First-principles data

1. WGe [P213], (001) surface, 7.5 Å film: DFT (PBE) mean nearest-neighbor separation 2.540 Å, film thickness measured between the outermost atomic centers 6.570 Å, minimum distance between any two atoms 2.523 Å
2. (110)-oriented zircon-type ScAsO4 surface, film 7.2 angstroms in thickness: DFT (PBE) mean nearest-neighbor separation 1.794 Å, film thickness measured between the outermost atomic centers 6.762 Å, minimum distance between any two atoms 1.712 Å
3. GaNbO4 [C2/m], (110) surface, 3.6 Å film: DFT (PBEsol) mean nearest-neighbor separation 1.870 Å, film thickness measured between the outermost atomic centers 2.967 Å, minimum distance between any two atoms 1.787 Å
4. orthorhombic AgF2, free-standing 2D crystal, 2-layer slab: PBE+D3(BJ) mean nearest-neighbor separation 2.089 Å, distance between the outermost atomic planes 4.468 Å, average interlayer spacing 3.013 Å
5. (001)-oriented beta-FeB surface [Pnma, No. 62], film 7.9 angstroms in thickness: DFT (PBEsol) mean nearest-neighbor separation 1.910 Å, film thickness measured between the outermost atomic centers 6.939 Å, minimum distance between any two atoms 1.679 Å
6. (101)-oriented CdIn2Se4 surface [I-42m, No. 121], film 5.3 angstroms in thickness: DFT (PBE) mean nearest-neighbor separation 2.531 Å, film thickness measured between the outermost atomic centers 4.283 Å, minimum distance between any two atoms 2.474 Å
7. (100)-oriented LaRhSi3 surface [I4mm, No. 107], film 8.6 angstroms in thickness: DFT (PBE) mean nearest-neighbor separation 2.542 Å, film thickness measured between the outermost atomic centers 6.463 Å, minimum distance between any two atoms 2.316 Å
8. ScNbPTe2 [R3m], sheet, 1 layer: PBE+D3(BJ) mean nearest-neighbor separation 2.659 Å, distance between the outermost atomic planes 6.767 Å, a-axis length 3.624 Å
9. CoNiGeSi [Pmc21], (010) surface, 17.5 Å film: DFT (PBEsol) mean nearest-neighbor separation 2.271 Å, film thickness measured between the outermost atomic centers 16.17 Å, minimum distance between any two atoms 2.218 Å
10. 3R-GaSe, free-standing 2D crystal, 3-layer slab: rev-vdW-DF2 mean nearest-neighbor separation 2.469 Å, distance between the outermost atomic planes 20.89 Å, average interlayer spacing 8.040 Å
11. (100)-oriented CsCNS surface [Pnma, No. 62], film 7.9 angstroms in thickness: DFT (PBEsol) mean nearest-neighbor separation 1.784 Å, film thickness measured between the outermost atomic centers 7.500 Å, minimum distance between any two atoms 1.191 Å
12. (110)-oriented NaCl-type InTe surface, film 13.1 angstroms in thickness: DFT (PBEsol) mean nearest-neighbor separation 3.005 Å, film thickness measured between the outermost atomic centers 11.01 Å, minimum distance between any two atoms 2.971 Å
13. NaZnSb [P4/nmm], (100) surface, 6.7 Å film: DFT (PBE) mean nearest-neighbor separation 2.839 Å, film thickness measured between the outermost atomic centers 4.971 Å, minimum distance between any two atoms 2.620 Å
14. (11-20)-oriented SrBi2O6 surface [P-31m, No. 162], film 5.6 angstroms in thickness: r2SCAN meta-GGA mean nearest-neighbor separation 2.077 Å, film thickness measured between the outermost atomic centers 4.737 Å, minimum distance between any two atoms 1.947 Å
15. (110)-oriented TaRu2Al surface [P4/mmm, No. 123], film 4.4 angstroms in thickness: DFT (PBEsol) mean nearest-neighbor separation 2.555 Å, film thickness measured between the outermost atomic centers 2.314 Å, minimum distance between any two atoms 2.542 Å
16. monoclinic ZrO2 [P21/c], (010) surface, 10.5 Å film: DFT (PBE) mean nearest-neighbor separation 2.039 Å, film thickness measured between the outermost atomic centers 9.452 Å, minimum distance between any two atoms 1.920 Å
17. AuCuSb2 [P-3m1], (10-10) surface, 11.3 Å film: DFT (PBE) mean nearest-neighbor separation 2.679 Å, film thickness measured between the outermost atomic centers 9.854 Å, minimum distance between any two atoms 2.641 Å
18. (010)-oriented InGaAlAs3 surface [Imm2, No. 44], film 4.1 angstroms in thickness: DFT (PBEsol) mean nearest-neighbor separation 2.438 Å, film thickness measured between the outermost atomic centers 3.106 Å, minimum distance between any two atoms 2.391 Å
19. (001)-oriented orthorhombic Ta3N5 surface, film 10.3 angstroms in thickness: DFT (PBE) mean nearest-neighbor separation 1.960 Å, film thickness measured between the outermost atomic centers 9.164 Å, minimum distance between any two atoms 1.859 Å
20. TiCrSb2, thin (10-10)-oriented layer, about 14 Å thick, with phosphorus in place of the outermost antimony: DFT (PBEsol) mean nearest-neighbor separation 2.615 Å, distance between the outermost atomic planes 11.73 Å, first-neighbor distance from a substitutional site to the film's host atoms 2.448 Å
21. MoReS3Se [Pm], sheet, 1 layer: r²SCAN+D3(BJ) mean nearest-neighbor separation 2.401 Å, distance between the outermost atomic planes 3.388 Å, a-axis length 3.165 Å, length of lattice vector b 5.555 Å
22. ScNbP2Br2 [Pm, No. 6], free-standing 2D crystal, 1 ML: PBE+D3(BJ) mean nearest-neighbor separation 2.511 Å, distance between the outermost atomic planes 3.158 Å, a-axis length 3.641 Å, length of lattice vector b 6.585 Å
23. (110)-oriented PtNiSi2 surface [P4mm, No. 99], film 9.2 angstroms in thickness: r2SCAN meta-GGA mean nearest-neighbor separation 2.337 Å, film thickness measured between the outermost atomic centers 7.176 Å, minimum distance between any two atoms 2.271 Å
24. Ga2TeSe [P-3m1, No. 164], free-standing 2D crystal, 2-layer slab: PBE+D3(BJ) mean nearest-neighbor separation 2.518 Å, distance between the outermost atomic planes 13.17 Å, average interlayer spacing 8.372 Å
25. (110)-oriented Zr2CN surface [P4/mmm, No. 123], film 9.3 angstroms in thickness: DFT (PBE) mean nearest-neighbor separation 2.238 Å, film thickness measured between the outermost atomic centers 7.064 Å, minimum distance between any two atoms 2.138 Å
26. SnO [Pmn21, No. 31], free-standing 2D crystal, 3-layer slab: r²SCAN+D3(BJ) mean nearest-neighbor separation 2.122 Å, distance between the outermost atomic planes 14.26 Å, average interlayer spacing 5.805 Å
27. CsRbClI [R3m], (11-20) surface, 5.1 Å film: DFT (PBE) mean nearest-neighbor separation 3.288 Å, film thickness measured between the outermost atomic centers 3.051 Å, minimum distance between any two atoms 3.139 Å
28. (110)-oriented Li2ScAg2 surface [C2/m, No. 12], film 3.5 angstroms in thickness: DFT (PBEsol) mean nearest-neighbor separation 2.629 Å, film thickness measured between the outermost atomic centers 3.930 Å, minimum distance between any two atoms 2.574 Å
29. (11-20)-oriented CrZnTe2 surface [R-3m, No. 166], film 7.9 angstroms in thickness: DFT (PBEsol) (remark: not the ground state) mean nearest-neighbor separation 2.675 Å, film thickness measured between the outermost atomic centers 6.153 Å, minimum distance between any two atoms 2.631 Å
30. wurtzite InP [P63mc], (10-10) surface, 7.3 Å film: DFT (PBE) mean nearest-neighbor separation 2.526 Å, film thickness measured between the outermost atomic centers 5.447 Å, minimum distance between any two atoms 2.487 Å
31. TiAl2 [Cmmm], (010) surface, 17.9 Å film: DFT-LDA mean nearest-neighbor separation 2.680 Å, film thickness measured between the outermost atomic centers 16.13 Å, minimum distance between any two atoms 2.634 Å
32. (11-20)-oriented 2H-CuInO2 surface [P63/mmc, No. 194], film 6.6 angstroms in thickness: DFT (PBEsol) mean nearest-neighbor separation 1.892 Å, film thickness measured between the outermost atomic centers 5.024 Å, minimum distance between any two atoms 1.812 Å